Computed values

crystal & space group & case & method & remark & result \\
\hline
amorphous In-Ga-Zn-O (In:Ga:Zn = 2:3:1) & - & O atom (bonded to 2 In, 1 Ga and 1 Zn; 2.69 Å from the defect) at an O vacancy holding one H (charge +1; as H on metal; the missing O was bonded to 3 In and 1 Ga; nearest metals In at 2.3 Å, In at 2.4 Å, Ga at 2.4 Å, In at 2.5 Å and Ga at 2.8 Å) & LAK on r²SCAN geometries & such values missed their lab check; a learned potential made the glass & electric quadrupole coupling constant C_Q of the O-17 nucleus 3.34 MHz \\
SrF2 & Fm-3m & fluorite-type structure, in tension along [100], other stresses relaxed & PBEsol & past the first instability in r2SCAN & σ$_{true}$ at 47.5% tensile strain 34.0 GPa; σ$_{true}$ at 50% tensile strain 34.1 GPa; σ$_{true}$ at 52.5% tensile strain 34.0 GPa; σ$_{true}$ at 55% tensile strain 33.8 GPa; σ$_{true}$ at 57.5% tensile strain 33.3 GPa \\
magnesium oxide (MgO) & - & Ag$_\text{Mg}$ defect, charge +2, spin 1/2, about D4h symmetry & PBEsol on HSE06 geometries & - & total spin-up minus spin-down population of the Ag atoms 0.30 electrons; total spin-up minus spin-down population of the Mg atoms 0.01 electrons; total spin-up minus spin-down population of the O atoms 0.68 electrons \\
bare Re(0001) & - & ordered monolayer of the amine C12H27N (R-NH2 → RNH2*, R = dodecyl), 3.81 molecules per nm², 1 per cell & optB88-vdW on rev-vdW-DF2 geometries & this kind of calculation missed its lab check; such changes were mostly too negative; noisy by about 0.05 eV & work function difference (coated minus uncoated) -2.68 eV \\
silicon (Si) & - & (O$_\text{i}$–Pt$_\text{Si}$) defect complex, in its lowest form at each charge & HSE06 & a charge isn't stable at this strain & formation energy shift for q = -1 at E$_{F}$ = E$_{V}$ under -2% in-plane biaxial strain on (001), energetically preferred orientation -163 meV \\
H-covered Si$_{0.5}$Ge$_{0.5}$(100) surface (2×1, 1 H on each dimer atom) & - & etch step (*GeH)(*Si)2SiH + Cl2(g) → (*Si)2SiHCl + *GeHCl (Cl2 breaking the Si-Ge dimer bond), at the Si that starts bonded to H at 1.49, Si at 2.35, Si at 2.36 and Ge at 2.46 Å, whose 2.46 Å bond breaks, 1.22 nm² cell & transition-state theory on rev-vdW-DF2//r²SCAN+rVV10 & r2SCAN+rVV10 missed its lab check on barriers; a lower path may exist; for an etchant aimed at that atom, though a free one may go elsewhere; one random arrangement of the alloy & log₁₀[r(1 Torr, 25 °C)/s⁻¹] for reaction from the gas phase (r per free site) 3.5; log₁₀[r(1 Torr, 250 °C)/s⁻¹] for reaction from the gas phase (r per free site) 3.3; log₁₀[r(1 Torr, 600 °C)/s⁻¹] for reaction from the gas phase (r per free site) 3.4; base-10 logarithm of the first-order rate constant in s⁻¹ for reaction of the adsorbed reactant at 25 °C 8.9; base-10 logarithm of the first-order rate constant in s⁻¹ for reaction of the adsorbed reactant at 250 °C 10.4; base-10 logarithm of the first-order rate constant in s⁻¹ for reaction of the adsorbed reactant at 600 °C 11.2 \\
ditungsten carbide (W$_{2}$C) & P$\bar{3}$1m & Be$_\text{W}$ defect, rich limits set by the pure elements or spontaneous vacancies, ignoring other compounds & RPBE on r²SCAN geometries & not checked against measurements & solution energy of Be under W-rich conditions, relative to bulk Be 0.70 eV; solution energy of Be under C-rich conditions, relative to bulk Be 0.64 eV \\
Ag at the Σ13 (31-40)[0001] symmetric tilt grain boundary in hcp Ru & - & one solute atom per 0.83 nm² & RPBE & only its sign in r2SCAN was checked against measurements; the host has moments that may be an artifact & change in ideal work of separation per segregant atom, Rice-Wang thermodynamic model, segregant at its most favourable site on either fracture surface (negative if embrittling) -1.34 eV \\
the gas-phase dissociative electron attachment e⁻ + MnCp(CO)2(CNMe) → MnCp(CO)2⁻ + CNMe & - & CNMe: methyl isocyanide & PBE0-D3(BJ)//ωB97X-D3(BJ) & not checked against measurements; the double hybrid and the other functionals disagree & thermochemical threshold at 0 K 0.67 eV \\
gallium nitride (GaN) & - & (V$_\text{N}$–Fe$_\text{Ga}$) defect complex, in its lowest form at each charge & HSE06 & not checked against measurements & change in defect formation energy at -1.5% volumetric strain under hydrostatic deformation, charge state -1, Fermi level at the VBM -92 meV; change in defect formation energy at +1.5% volumetric strain under hydrostatic deformation, charge state -1, Fermi level at the VBM 76 meV; change in defect formation energy at -2% biaxial strain in the (001) plane for charge state -1, with the Fermi level at the VBM -64 meV; change in defect formation energy at +2% biaxial strain in the (001) plane for charge state -1, with the Fermi level at the VBM -194 meV; formation energy at -1% strain under [100] uniaxial stress relative to the unstrained crystal, charge state -1, energetically most favourable orientation, Fermi level at the valence band maximum -45 meV; formation energy at +1% strain under [100] uniaxial stress relative to the unstrained crystal, charge state -1, energetically most favourable orientation, Fermi level at the valence band maximum -44 meV \\
(101) surface of α-cristobalite SiO$_{2}$ with 4.9 Q³ silanols/nm² & - & band of the O-H stretch of weakly hydrogen-bonded OH bonded to Si (3 modes per cell) at the reacting site after the step O-MoCl4* + BEt3 → O-MoEtCl3* + BEt2Cl (earlier: MoCl5 binds at O-H and loses Cl as HCl), 1.6 nm² cell & r²SCAN+rVV10 & such values missed their lab check in r2SCAN+rVV10; the product may have lower forms & intensity-weighted mean harmonic frequency 3750 1/cm; harmonic frequency with H replaced by D 2732 1/cm \\
bare Pd(111) & - & recoil ejection of Pd from the surface, kick along the outward normal to the Pd atom, which has 9 Pd-Pd bonds to the surface and is outermost, 0.79 nm² cell at 0 K, one trajectory after a recoil of 5.729 eV & r²SCAN molecular dynamics & - & atomic-sphere-projected spin magnetic moment of the palladium at 159.88 fs into the trajectory 0.18 Bohr magnetons; atomic-sphere-projected spin magnetic moment of the palladium at 207.88 fs into the trajectory 0.17 Bohr magnetons \\
the reactant complex of the gas-phase protolysis Ta((CH3)3CN)(N(CH3)2)3 + (CH3)3CNH2 → Ta((CH3)3CNH)((CH3)3CN)(N(CH3)2)2 + HN(CH3)2 & - & singlet & r²SCAN-D4//ωB97X-D3(BJ) & not checked against measurements & enthalpy at 298 K with respect to the infinitely separated reactants -36.9 kJ mol⁻¹ \\
PZT 50/50 (Pb$_{2}$ZrTiO$_{6}$) & R3m & Mn$_\text{i}$ defect & DD-RSH-CAM & a lower state may be missing; less sure for a partly filled d or f shell; this method missed its lab check & (+3/+2) thermodynamic transition level above the valence band edge 2.41 eV; (+3/+2) thermodynamic transition level below the conduction band edge 2.00 eV; (+2/+1) thermodynamic transition level above the valence band edge 3.14 eV; (+2/+1) thermodynamic transition level below the conduction band edge 1.28 eV \\
monoclinic HfO2 & P21/c & Sr on Hf's site next to Ti on Hf's site, charge -1, spin 1/2, about C1 symmetry, nucleus: O with 1 Ti at 1.86 Å, 1 Hf at 2.12 Å, 1 O at 2.12 Å and 1 Sr at 2.50 Å, 2.12 Å from the atom with the most spin & HSE06 & this charge is never the stable one & isotropic ¹⁷O HFCC -60.2 MHz; anisotropic part b of the ¹⁷O hyperfine interaction (A∥ = a$_{iso}$ + 2b) -61.0 MHz; ¹⁷O quadrupolar coupling constant C$_{Q}$ -5.42 MHz; quadrupolar asymmetry parameter η$_{Q}$ 0.63; spin-up minus spin-down electron count in the atom's Voronoi cell 0.376 electrons; atomic s spin population ρ$_{s}$ (PAW sphere) 0.010 electrons \\
rhodium (111) surface, bare before adsorption, with 16.1 × 10¹⁴ S atoms/cm² adsorbed & - & reaction H2S(g) → S(surface) + H2(g), 0.75 nm² cell & RPBE//r²SCAN+rVV10 & r2SCAN+rVV10 missed its lab check; a rebuilt layer, which a real surface needn't reach; r2SCAN+rVV10's magnetism here may be an artefact & ΔE$_{r}$ averaged over coverage from 0 to this value -0.67 eV \\
HfSiO$_{4}$ in the amorphous state & - & reaction Hf-O + H2S → Hf-SH + H-O of one molecule with one Hf-O bond, at one 2.09 Å bond picked for a low transition state, with the attacked Hf bonded to 6 O, and the leaving O to 3 Hf at angles of 97° and 151° to the bond & transition-state theory on r²SCAN+rVV10 & not checked against measurements; a learned potential made the glass; other bonds change too; may be several orders of magnitude too high; the search is unsure in glasses with a metal; the attacked bond doesn't fully break; no tunnelling or back reaction & lg k at 25 °C (rate constant k in s⁻¹, reactant molecule already beside the bond) 0.6; lg r at 25 °C (reaction frequency r per bond in s⁻¹, gas uptake equilibrated at 1 bar) 0.6 \\
antipolar orthorhombic (Pbca) HfO2 with Y on 6.25% of the cation sites and compensating vacancies on 1.56% of the O sites & - & clamped to the polar phase's (111) plane at -1% biaxial strain, in its own lowest orientation, one quasi-random Hf30Y2O63 cell & r²SCAN & not checked against measurements & film energy relative to the polar orthorhombic phase (Pca2_1) film -13.0 meV per formula unit \\
gallium arsenide (GaAs) & - & (V$_\text{Ga}$–B$_\text{Ga}$) defect complex, charge -1, spin 1, about Cs symmetry, nucleus: As with 1 B at 2.16 Å and 3 Ga at 2.49 Å, 3.56 Å from the atom with the most spin & r²SCAN on HSE06 geometries & the isotropic part lacks core polarization; in a test radical the isotropic part was over 25% off the all-electron value & ⁷⁵As isotropic hyperfine coupling constant a$_{iso}$ 19.5 MHz; ⁷⁵As dipolar hyperfine coupling A$_{dip}$ (A∥ = A$_{iso}$ + 2A_dip) 5.82 MHz \\
TiSi2 & Fddd & randomly placed Pt atoms on Ti sites, 2.9 per 100 lattice sites, or 9% of the Ti sites, atoms at rest, averaged over directions & r²SCAN + Kubo-Greenwood on PBEsol geometries & - & electrical resistivity in the T → 0 limit 123 micro-ohm cm; residual resistivity per unit defect concentration 43 μΩ cm per % of sites \\
metal-insulator-metal stack (amorphous SiO$_{2}$, TiN(001) electrodes, O excess of 1.7 atoms/nm²) & - & O atom (bonded to 2 Si at 1.57 to 1.59 Å with an angle of 154°; 2.5 Å from the defect's centre; 3.4 Å into the amorphous SiO2 from the electrode's outer plane) at interstitial O (1.8 Å into the amorphous SiO2 from the electrode's outer plane) in a stack & r²SCAN & one small model of the interface & Bader atomic charge Q$_{B}$(O) in the electronic ground state -1.69 e; electron gain on the core-hole atom in bands within about 1 eV of the Fermi level 0.00 \\
gaseous Zn(CF3) & - & name: (trifluoromethyl)zinc & binary-encounter-Bethe (BEB) theory on G0W0 levels//ωB97X-D3(BJ) & this method missed its lab check & peak electron-impact TICS 8.47 Å² \\
Zn substituting for Ni at the Σ9 (221)[1-10] symmetric tilt grain boundary in CsCl-type NiAl & - & 4.06 solute atoms per nm² & r²SCAN & a lower structure may exist & minimum Zn-Ni distance 2.42 Å; minimum Zn-Al distance 2.50 Å; Q$_{Bader}$ of solute Zn -0.82 e; GB expansion along the plane normal, referenced to the clean GB 0.17 Å \\
ruthenium monosilicide (RuSi) & Pm$\bar{3}$m & Ag diffusing by the vacancy mechanism, on Si's site, paired with a vacancy of Si & r²SCAN & not checked against measurements; may not be converged with the cell's size & vacancy–solute binding energy, positive for attraction -0.31 eV \\